Simulation summary

CsRb2KS2 (P-4m2) by r2SCAN -> one-third of the trace of the high-frequency dielectric tensor 3.055, zero-frequency electronic refractive index (directional average) 1.748, birefringence (ne − no) 0.003